Simulation summary

[r2SCAN+U shifted to the HSE06 gap] K3Na3NiF8 (R-3m): onset of direct absorption at 1 per μm = 7.46 eV, computed onset above band gap = 1.24 eV, onset of direct absorption at 10 per μm = 7.80 eV, direct absorption at 589 nm = 0.00 per μm, efficiency of an ideal solar cell 0.5 μm thick by direct absorption = 0.0 %
[r2SCAN+rVV10 shifted to the HSE06 gap] C7H20ClO2PSi2 (P-1): onset of direct absorption at 1 per μm = 7.21 eV, computed onset above band gap = 0.08 eV, onset of direct absorption at 10 per μm = 7.44 eV, direct absorption at 589 nm = 0.00 per μm, efficiency of an ideal solar cell 0.5 μm thick by direct absorption = 0.0 %
[r2SCAN+rVV10 shifted to the HSE06 gap] TlGdZnS₃ (thallium gadolinium zinc sulfide) (Cmcm, orthorhombic): onset of direct absorption at 1 per μm = 3.22 eV, computed onset above band gap = 0.06 eV, onset of direct absorption at 10 per μm = 3.85 eV, direct absorption at 589 nm = 0.00 per μm, efficiency of an ideal solar cell 0.5 μm thick by direct absorption = 2.5 %
[r2SCAN shifted to the HSE06 gap] YAg(CO3)2 (C2/c): onset of direct absorption at 1 per μm = 5.62 eV, computed onset above band gap = 0.66 eV, onset of direct absorption at 10 per μm = 7.00 eV, direct absorption at 589 nm = 0.00 per μm, efficiency of an ideal solar cell 0.5 μm thick by direct absorption = 0.0 %
[r2SCAN shifted to the HSE06 gap] CsRbK₂Sb₂O₅ (Cm, monoclinic): onset of direct absorption at 1 per μm = 4.00 eV, computed onset above band gap = 0.05 eV, onset of direct absorption at 10 per μm = 4.23 eV, direct absorption at 589 nm = 0.00 per μm, efficiency of an ideal solar cell 0.5 μm thick by direct absorption = 0.0 %
[r2SCAN shifted to the HSE06 gap] Ba₂Ta₂TeO₁₀ (Pbca, orthorhombic): onset of direct absorption at 1 per μm = 5.35 eV, computed onset above band gap = 0.32 eV, onset of direct absorption at 10 per μm = 5.64 eV, direct absorption at 589 nm = 0.00 per μm, efficiency of an ideal solar cell 0.5 μm thick by direct absorption = 0.0 %
[r2SCAN shifted to the HSE06 gap + SOC] BiGaO3 (P4mm): onset of direct absorption at 1 per μm = 3.42 eV, computed onset above band gap = 0.76 eV, onset of direct absorption at 10 per μm = 4.09 eV, direct absorption at 589 nm = 0.00 per μm, efficiency of an ideal solar cell 0.5 μm thick by direct absorption = 1.1 %
[r2SCAN+rVV10 shifted to the HSE06 gap] C₅H₁₅Cl₂NPW (P1̄, triclinic): onset of direct absorption at 1 per μm = 3.20 eV, computed onset above band gap = 0.04 eV, onset of direct absorption at 10 per μm = 4.22 eV, direct absorption at 589 nm = 0.00 per μm, efficiency of an ideal solar cell 0.5 μm thick by direct absorption = 1.4 %
[r2SCAN shifted to the HSE06 gap] ilmenite-type ZnTiO3 (R-3): onset of direct absorption at 1 per μm = 4.88 eV, computed onset above band gap = 0.11 eV, onset of direct absorption at 10 per μm = 5.08 eV, direct absorption at 589 nm = 0.00 per μm, efficiency of an ideal solar cell 0.5 μm thick by direct absorption = 0.0 %
[r2SCAN+rVV10 shifted to the HSE06 gap] BaAcGaS₄ (barium actinium gallium sulfide) (P2₁/m, monoclinic): onset of direct absorption at 1 per μm = 3.76 eV, computed onset above band gap = 1.06 eV, onset of direct absorption at 10 per μm = 4.43 eV, direct absorption at 589 nm = 0.00 per μm, efficiency of an ideal solar cell 0.5 μm thick by direct absorption = 0.6 %
[r2SCAN+U shifted to the HSE06 gap] RbFeCr₂O₈ (rubidium iron chromium oxide) (Pnma, orthorhombic): onset of direct absorption at 1 per μm = 3.39 eV, computed onset above band gap = 0.07 eV, onset of direct absorption at 10 per μm = 3.52 eV, direct absorption at 589 nm = 0.00 per μm, efficiency of an ideal solar cell 0.5 μm thick by direct absorption = 1.7 %
[r2SCAN shifted to the HSE06 gap + SOC] Bi₂Hg₃S₂Cl₈ (C2/m, monoclinic): onset of direct absorption at 1 per μm = 3.44 eV, computed onset above band gap = 0.00 eV, onset of direct absorption at 10 per μm = 3.68 eV, direct absorption at 589 nm = 0.00 per μm, efficiency of an ideal solar cell 0.5 μm thick by direct absorption = 1.5 %
[r2SCAN+rVV10 shifted to the HSE06 gap] KLaMgS3 (Pnma): onset of direct absorption at 1 per μm = 3.83 eV, computed onset above band gap = 0.23 eV, onset of direct absorption at 10 per μm = 4.26 eV, direct absorption at 589 nm = 0.00 per μm, efficiency of an ideal solar cell 0.5 μm thick by direct absorption = 0.2 %
[r2SCAN+rVV10 shifted to the HSE06 gap] C₁₆H₁₆CoN₂O₄ (P1̄, triclinic): onset of direct absorption at 1 per μm = 2.93 eV, computed onset above band gap = 0.02 eV, onset of direct absorption at 10 per μm = 3.09 eV, direct absorption at 589 nm = 0.00 per μm, efficiency of an ideal solar cell 0.5 μm thick by direct absorption = 4.7 %
[r2SCAN shifted to the HSE06 gap] BaNpO₂(PO₄)·H₂O (P2₁/c, monoclinic): onset of direct absorption at 1 per μm = 4.16 eV, computed onset above band gap = 0.07 eV, onset of direct absorption at 10 per μm = 6.32 eV, direct absorption at 589 nm = 0.00 per μm, efficiency of an ideal solar cell 0.5 μm thick by direct absorption = 0.0 %
[r2SCAN shifted to the HSE06 gap] NaAuS₄O₁₄ (P2₁/c, monoclinic): onset of direct absorption at 1 per μm = 3.73 eV, computed onset above band gap = 0.05 eV, onset of direct absorption at 10 per μm = 3.97 eV, direct absorption at 589 nm = 0.00 per μm, efficiency of an ideal solar cell 0.5 μm thick by direct absorption = 0.4 %